compound & symmetry & theory & rigidity modulus [GPa] & modulus of elasticity in tension [GPa] \\
\hline
MoCrP4 & Cm & r2SCAN meta-GGA & 134 & 322 \\